DFT results

Formula  Functional  Remark  Adsorption energy at the step's foot, from the free atom (negative if bound) [eV]
single Ir adatom at an Ag-substituted A-type step of Ir(111), with every second edge atom replaced by Ag  r²SCAN+rVV10  this method missed its lab check on metal adatoms; the adatom is metastable, as it's lower once it enters or rearranges the surface; the added element's arrangement is assumed  -6.751
one adsorbed Rh atom at a B-type step (triangular microfacet) of Rh(111) with an alternating Rh–Ti step edge  r²SCAN+rVV10  this method missed its lab check on metal adatoms; the adatom is metastable, as it's lower once it enters or rearranges the surface; the slab's magnetism may be an artefact; the added element's arrangement is assumed  -5.297
adsorbed Rh monomer at a type-B step (triangular microfacet) on Cu(111)  DFT (PBEsol)  the same calculation in r2SCAN+rVV10 missed its lab check on metal adatoms; the adatom is metastable, as it's lower once it enters or rearranges the surface  -5.387
single Cu adatom at a close-packed step on vicinal Mo(110)  DFT (PBEsol)  the same calculation in r2SCAN+rVV10 missed its lab check on metal adatoms  -4.280
adsorbed Ag monomer at a type-B step (triangular microfacet) on Co(0001)  r²SCAN+rVV10  this method missed its lab check on metal adatoms  -3.205
single Ta adatom at a close-packed step on vicinal W(110)  r²SCAN+rVV10  this method missed its lab check on metal adatoms; the slab's magnetism may be an artefact  -8.314